With r2SCAN, we obtain for Ba2Mg3Pt2 [C2/m] an elastic modulus c46 of 1.7 GPa. Calculations on NaCrSi2O6 [C2/c] with r2SCAN+U yield an elastic modulus c44 of 75.1 GPa, an elastic modulus c55 of 58.3 GPa, an elastic modulus c66 of 103 GPa, an elastic modulus c15 of 15.3 GPa, an elastic modulus c25 of 8.4 GPa and an elastic modulus c35 of 11.9 GPa. Calculations on CeAg3F7 [Cm] with r2SCAN yield an elastic modulus c46 of -2.4 GPa. With r2SCAN, we obtain for KAu4In6 [P-6m2] an elastic modulus c11 of 94.4 GPa, an elastic modulus c12 of 55.7 GPa, an elastic modulus c13 of 50.3 GPa, an elastic modulus c33 of 86.0 GPa and an elastic modulus c44 of 24.8 GPa. Calculations on K3FeS3 [P21/c] with r2SCAN+rVV10 yield an elastic modulus c44 of 9.6 GPa, an elastic modulus c55 of 11.7 GPa, an elastic modulus c66 of 10.0 GPa, an elastic modulus c15 of 5.7 GPa, an elastic modulus c25 of 0.2 GPa and an elastic modulus c35 of 4.1 GPa. With r2SCAN+rVV10, we obtain for lithium tetrabromogallate [P21/c] an elastic modulus c46 of -0.1 GPa. With r2SCAN, we obtain for TiRhSi [Pnma] an elastic modulus c44 of 106 GPa, an elastic modulus c55 of 108 GPa and an elastic modulus c66 of 118 GPa. Calculations on CaMnRuP2 [I-4m2] with r2SCAN yield an elastic modulus c11 of 229 GPa, an elastic modulus c12 of 67.8 GPa, an elastic modulus c13 of 57.4 GPa, an elastic modulus c33 of 144 GPa, an elastic modulus c44 of 82.5 GPa and an elastic modulus c66 of 87.1 GPa. Calculations on Ba2Ir2Ga5 [P4/mmm] with r2SCAN yield an elastic modulus c11 of 197 GPa, an elastic modulus c12 of 16.5 GPa, an elastic modulus c13 of 18.5 GPa, an elastic modulus c33 of 74.0 GPa, an elastic modulus c44 of 13.3 GPa and an elastic modulus c66 of 13.2 GPa. With r2SCAN, we obtain for Ti4AgBi [Cmmm] an elastic modulus c11 of 174 GPa, an elastic modulus c12 of 74.2 GPa, an elastic modulus c13 of 54.1 GPa, an elastic modulus c22 of 125 GPa, an elastic modulus c23 of 100 GPa and an elastic modulus c33 of 195 GPa. With r2SCAN, we obtain for LaMg2P2 [P-3m1] an elastic modulus c11 of 131 GPa, an elastic modulus c12 of 43.7 GPa, an elastic modulus c13 of 45.9 GPa, an elastic modulus c33 of 126 GPa, an elastic modulus c44 of 60.7 GPa and an elastic modulus c14 of 8.4 GPa. Calculations on CaY2ZrN4 [P2/m] with r2SCAN yield an elastic modulus c46 of -2.9 GPa. With r2SCAN, we obtain for Mg4Ni [I4/m] an elastic modulus c16 of 24.8 GPa. With r2SCAN+U, we obtain for K2Cr3Cl2F6 [P21/c] an elastic modulus c11 of 51.9 GPa, an elastic modulus c12 of 28.6 GPa, an elastic modulus c13 of 39.0 GPa, an elastic modulus c22 of 65.9 GPa, an elastic modulus c23 of 26.4 GPa and an elastic modulus c33 of 68.0 GPa. With r2SCAN, we obtain for SnB2S4 [P21/c] an elastic modulus c11 of 57.1 GPa, an elastic modulus c12 of 22.3 GPa, an elastic modulus c13 of 26.2 GPa, an elastic modulus c22 of 88.2 GPa, an elastic modulus c23 of 21.5 GPa and an elastic modulus c33 of 96.3 GPa. With r2SCAN, we obtain for Zr2O(PO4)2 [Cmce] an elastic modulus c44 of 57.2 GPa, an elastic modulus c55 of 57.5 GPa and an elastic modulus c66 of 41.4 GPa. With r2SCAN, we obtain for TbPtIn [P-62m] an elastic modulus c11 of 158 GPa, an elastic modulus c12 of 91.3 GPa, an elastic modulus c13 of 96.0 GPa, an elastic modulus c33 of 121 GPa and an elastic modulus c44 of 50.8 GPa. Calculations on Ti4Co7Sn6 [R-3m] with r2SCAN yield an elastic modulus c11 of 214 GPa, an elastic modulus c12 of 85.8 GPa, an elastic modulus c13 of 81.8 GPa, an elastic modulus c33 of 169 GPa, an elastic modulus c44 of 62.6 GPa and an elastic modulus c14 of 9.5 GPa. Calculations on Mg5Rh6Zn [Immm] with r2SCAN yield an elastic modulus c44 of 84.0 GPa, an elastic modulus c55 of 50.3 GPa and an elastic modulus c66 of 83.2 GPa. With r2SCAN, we obtain for Mg2FePt5 [Pbam] an elastic modulus c11 of 309 GPa, an elastic modulus c12 of 98.4 GPa, an elastic modulus c13 of 155 GPa, an elastic modulus c22 of 301 GPa, an elastic modulus c23 of 160 GPa and an elastic modulus c33 of 245 GPa. With r2SCAN, we obtain for Cu2(AsO4)Cl [P21/m] an elastic modulus c11 of 76.1 GPa, an elastic modulus c12 of 51.0 GPa, an elastic modulus c13 of 44.7 GPa, an elastic modulus c22 of 122 GPa, an elastic modulus c23 of 60.1 GPa and an elastic modulus c33 of 204 GPa. Calculations on Y3PtGa3Si2 [P-62m] with r2SCAN yield an elastic modulus c11 of 126 GPa, an elastic modulus c12 of 82.2 GPa, an elastic modulus c13 of 63.3 GPa, an elastic modulus c33 of 191 GPa and an elastic modulus c44 of 82.8 GPa. Calculations on NbNiRu [Amm2] with r2SCAN yield an elastic modulus c44 of 133 GPa, an elastic modulus c55 of 89.6 GPa and an elastic modulus c66 of 139 GPa. Calculations on Ba6Co25S27 [P-1] with r2SCAN yield an elastic modulus c11 of 84.1 GPa, an elastic modulus c12 of 31.2 GPa, an elastic modulus c13 of 33.4 GPa, an elastic modulus c22 of 83.6 GPa, an elastic modulus c23 of 33.3 GPa and an elastic modulus c33 of 83.4 GPa. With r2SCAN, we obtain for MgTiIr4Zn2 [P4/mmm] an elastic modulus c11 of 370 GPa, an elastic modulus c12 of 119 GPa, an elastic modulus c13 of 169 GPa, an elastic modulus c33 of 302 GPa, an elastic modulus c44 of 124 GPa and an elastic modulus c66 of 72.7 GPa. Calculations on BaZnGa6 [P4/mmm] with r2SCAN yield an elastic modulus c11 of 88.3 GPa, an elastic modulus c12 of 45.1 GPa, an elastic modulus c13 of 32.4 GPa, an elastic modulus c33 of 130 GPa, an elastic modulus c44 of 37.7 GPa and an elastic modulus c66 of 29.0 GPa. Calculations on Ti2MnRh [P4/mmm] with r2SCAN yield an elastic modulus c11 of 394 GPa, an elastic modulus c12 of 109 GPa, an elastic modulus c13 of 114 GPa, an elastic modulus c33 of 394 GPa, an elastic modulus c44 of 79.1 GPa and an elastic modulus c66 of 78.2 GPa. With r2SCAN, we obtain for Ti3PdAl4 [P4/mmm] an elastic modulus c11 of 221 GPa, an elastic modulus c12 of 65.9 GPa, an elastic modulus c13 of 107 GPa, an elastic modulus c33 of 169 GPa, an elastic modulus c44 of 119 GPa and an elastic modulus c66 of 51.8 GPa. Calculations on yttrium(III) sulfide [P21/m] with r2SCAN yield an elastic modulus c11 of 129 GPa, an elastic modulus c12 of 36.4 GPa, an elastic modulus c13 of 59.2 GPa, an elastic modulus c22 of 132 GPa, an elastic modulus c23 of 47.1 GPa and an elastic modulus c33 of 138 GPa. Calculations on Y2TeS2 [Immm] with r2SCAN+rVV10 yield an elastic modulus c11 of 95.0 GPa, an elastic modulus c12 of 31.9 GPa, an elastic modulus c13 of 29.4 GPa, an elastic modulus c22 of 135 GPa, an elastic modulus c23 of 36.3 GPa and an elastic modulus c33 of 64.6 GPa. Calculations on Ca2TiTaN4 [P2/m] with r2SCAN yield an elastic modulus c46 of 11.1 GPa. Calculations on Ti2Se [C2/m] with r2SCAN yield an elastic modulus c11 of 138 GPa, an elastic modulus c12 of 56.0 GPa, an elastic modulus c13 of 38.4 GPa, an elastic modulus c22 of 150 GPa, an elastic modulus c23 of 59.7 GPa and an elastic modulus c33 of 144 GPa.